First-principles data

When gaseous SnMe3Et (name: ethyltrimethyltin) is calculated with PBE0-D3(BJ)//ωB97X-D3(BJ) (remark: not checked against measurements), the vertical ionization energy is 8.93 eV and the adiabatic ionization energy is 7.97 eV.
When gaseous BH2(NHMe) (name: (methylamino)borane) is calculated with B2GP-PLYP-D3(BJ)//ωB97X-D3(BJ), the vertical ionization energy is 10.28 eV.
When gaseous Ru(acac)2 (name: bis(acetylacetonato)ruthenium) is calculated with r2SCAN-D4//ωB97X-D3(BJ) (remark: not checked against measurements), the vertical ionization energy is 6.40 eV, the vertical electron affinity is 1.10 eV, the adiabatic electron affinity is 1.13 eV and the anion vertical detachment energy is 1.18 eV.
We ran PBE0-D3(BJ)//ωB97X-D3(BJ) on gaseous Zn(NCO) (name: (isocyanato)zinc) (remark: not checked against measurements) and found that its vertical ionization energy is 9.19 eV, its adiabatic ionization energy is 8.93 eV, its vertical electron affinity is 1.89 eV, its adiabatic electron affinity is 2.16 eV and its anion vertical detachment energy is 2.65 eV.
We ran PBE0-D3(BJ)//ωB97X-D3(BJ) on gaseous ZrEtCl3 (name: trichloro(ethyl)zirconium) (remark: not checked against measurements) and found that its vertical ionization energy is 9.66 eV, its adiabatic ionization energy is 8.83 eV, its vertical electron affinity is 0.65 eV, its adiabatic electron affinity is 1.15 eV and its anion vertical detachment energy is 1.77 eV.
We ran r2SCAN-D4//ωB97X-D3(BJ) on gaseous SnH3(NHMe) (name: trihydrido(methylamido)tin) (remark: not checked against measurements) and found that its vertical ionization energy is 8.44 eV and its adiabatic ionization energy is 7.76 eV.
We ran CCSD(T)//ωB97X-D3(BJ) on gaseous FeF(CO)2 (name: dicarbonylfluoroiron) (remark: not checked against measurements; a ground state's spin is unsure; spin-contaminated) and found that its vertical ionization energy is 7.99 eV, its adiabatic ionization energy is 7.46 eV, its vertical electron affinity is 1.47 eV and its adiabatic electron affinity is 2.03 eV.
When gaseous AlCl(PH3) (name: chloro(phosphine)aluminium) is calculated with r2SCAN-D4//ωB97X-D3(BJ) (remark: not checked against measurements), the vertical ionization energy is 8.07 eV, the adiabatic ionization energy is 7.27 eV, the adiabatic electron affinity is 0.53 eV and the anion vertical detachment energy is 0.80 eV.
When gaseous GaCl2(AsH3) (name: (arsine)dichlorogallium) is calculated with r2SCAN-D4//ωB97X-D3(BJ) (remark: not checked against measurements), the vertical ionization energy is 8.07 eV, the adiabatic ionization energy is 6.87 eV, the vertical electron affinity is 1.73 eV, the adiabatic electron affinity is 2.70 eV and the anion vertical detachment energy is 3.53 eV.
When gaseous MgCp(NCO) (name: (cyclopentadienyl)(isocyanato)magnesium) is calculated with B2GP-PLYP-D3(BJ)//ωB97X-D3(BJ) (remark: not checked against measurements), the vertical ionization energy is 9.37 eV, the adiabatic ionization energy is 8.92 eV, the adiabatic electron affinity is 0.39 eV and the anion vertical detachment energy is 1.26 eV.
We ran CCSD(T)//ωB97X-D3(BJ) on gaseous SiMe3(O2CH) (name: (formato)trimethylsilane) (remark: not checked against measurements) and found that its vertical ionization energy is 10.75 eV and its adiabatic ionization energy is 9.43 eV.
When gaseous PbCl4 (name: lead tetrachloride) is calculated with CCSD(T)//ωB97X-D3(BJ) (remark: not checked against measurements), the vertical ionization energy is 12.04 eV, the adiabatic ionization energy is 11.12 eV, the vertical electron affinity is 2.74 eV, the adiabatic electron affinity is 3.67 eV and the anion vertical detachment energy is 4.31 eV.
We ran PBE0-D3(BJ)//ωB97X-D3(BJ) on gaseous AlFI2 (name: fluorodiiodoaluminium) and found that its vertical ionization energy is 9.69 eV and its adiabatic ionization energy is 9.60 eV.
When gaseous n-C6H14 (name: hexane) is calculated with PBE0-D3(BJ)//ωB97X-D3(BJ), the vertical ionization energy is 10.48 eV and the adiabatic ionization energy is 9.60 eV.
When gaseous BN (name: boron mononitride) is calculated with PBE0-D3(BJ)//ωB97X-D3(BJ) (remark: not checked against measurements), the vertical ionization energy is 11.51 eV, the vertical electron affinity is 2.86 eV and the anion vertical detachment energy is 2.98 eV.
We ran r2SCAN-D4//ωB97X-D3(BJ) on gaseous WOF4(OMe2) (name: (dimethyl ether)tetrafluorooxotungsten) (remark: not checked against measurements) and found that its vertical ionization energy is 10.97 eV, its adiabatic ionization energy (the cation is in loosely held pieces) is 10.09 eV, its vertical electron affinity is 0.94 eV, its adiabatic electron affinity is 1.49 eV and its anion vertical detachment energy is 2.11 eV.
When gaseous SnF2I (name: difluoroiodotin) is calculated with r2SCAN-D4//ωB97X-D3(BJ) (remark: not checked against measurements), the vertical ionization energy is 9.68 eV, the adiabatic ionization energy is 9.03 eV and the adiabatic electron affinity is 3.88 eV.
When gaseous ZnMe(NEt2) (name: (diethylamido)(methyl)zinc) is calculated with PBE0-D3(BJ)//ωB97X-D3(BJ) (remark: not checked against measurements), the vertical ionization energy is 7.24 eV and the adiabatic ionization energy is 7.03 eV.
When gaseous SnMe2(NH2) (name: amidodimethyltin) is calculated with ωB97M-V//ωB97X-D3(BJ) (remark: not checked against measurements), the vertical ionization energy is 7.11 eV, the adiabatic ionization energy is 6.18 eV, the vertical electron affinity is 0.95 eV, the adiabatic electron affinity is 1.63 eV and the anion vertical detachment energy is 2.20 eV.
When gaseous SiCl2(SH) (name: dichloro(sulfanyl)silicon) is calculated with r2SCAN-D4//ωB97X-D3(BJ) (remark: not checked against measurements), the vertical ionization energy is 8.61 eV, the adiabatic ionization energy is 7.49 eV, the vertical electron affinity is 1.49 eV, the adiabatic electron affinity is 2.45 eV and the anion vertical detachment energy is 3.32 eV.
We ran CCSD(T)//ωB97X-D3(BJ) on gaseous GaH2 (name: gallium dihydride) (remark: not checked against measurements) and found that its vertical ionization energy is 7.92 eV, its adiabatic ionization energy is 7.00 eV, its vertical electron affinity is 0.77 eV, its adiabatic electron affinity is 1.19 eV and its anion vertical detachment energy is 1.55 eV.
When gaseous Hf(NH2) (name: amidohafnium) is calculated with B2GP-PLYP-D3(BJ)//ωB97X-D3(BJ) (remark: not checked against measurements), the vertical ionization energy is 6.36 eV and the adiabatic ionization energy is 6.27 eV.
When gaseous ZrCl2I (name: dichloroiodozirconium) is calculated with PBE0-D3(BJ)//ωB97X-D3(BJ), the vertical ionization energy is 7.83 eV.
We ran PBE0-D3(BJ)//ωB97X-D3(BJ) on gaseous BMe(OH) (name: hydroxo(methyl)boron) (remark: not checked against measurements) and found that its vertical ionization energy is 7.82 eV, its adiabatic ionization energy is 6.26 eV, its adiabatic electron affinity is -0.01 eV and its anion vertical detachment energy is 0.25 eV.